Computed values

## Ni3Pd4Cu (C2/m)
r²SCAN results
log-log slope of magnetic moment versus volume: 0.64
hydrostatic bulk modulus: 172 GPa

## NbRh4Pt4 (I4/mmm)
r²SCAN results
formation enthalpy: -0.37 eV/atom

## cubic NbRuRhZn (F-43m)
r²SCAN results
shear modulus G: 100 GPa
E-modulus: 263 GPa
Poisson's ratio ν: 0.31
density: 10.4 g/cm3
hydrostatic bulk modulus: 235 GPa
Ranganathan–Ostoja-Starzewski anisotropy index: 0.15

## orthorhombic Ba2MnSe4 (Pnma)
r2SCAN+rVV10 results
average QTAIM charge of Ba: 1.47 e
average QTAIM charge of Mn: 1.01 e
average QTAIM charge of Se: -0.99 e

## C2H3F2NO (P21/c)
r2SCAN with spin–orbit coupling results
VB spin splitting: 0.00 meV
valence-band spin-splitting coefficient α: 0.00 eV Å
energy separation of the spin-split conduction bands: 0.00 meV
k-linear conduction-band spin-splitting coefficient: 0.00 eV Å

## Ag5VS4Br2 (Amm2)
r²SCAN results
electron band mass: 0.55 m_e

## Tl5TaS4Cl2 (Amm2)
r2SCAN+rVV10 results
calculated smallest direct gap including spin–orbit coupling (SOC): 1.90 eV

## tetragonal SrAmVO4 (I4mm)
r2SCAN+U results
Im ε_inter at ħω = 3 eV: 0.65
Im ε_inter at ħω = 5 eV: 2.2

## orthorhombic Ba2CuAsP (Cmc2_1)
HSE results
calculated VBM–CBM gap: 0.00 eV

## CsNa2PSe4 (I-42m)
HSE results
calculated VBM–CBM gap: 2.75 eV

## orthorhombic Sr3MgZn (Cmcm)
r²SCAN results
Im ε_inter at ħω = 0.5 eV: 69
Im ε_inter at ħω = 0.75 eV: 29
Im ε_inter at ħω = 1 eV: 18
Im ε_inter at ħω = 1.25 eV: 16
Im ε_inter at ħω = 1.5 eV: 13
Im ε_inter at ħω = 2 eV: 5.7

## inverse spinel nickel manganite (Imma)
r2SCAN+U results
net magnetization: 0.86 μB/atom
lab value: NiMn2O4 (phase not stated): saturation moment per atom = 0.25 μB (4.2 K, cation distribution parameter y = 0.93)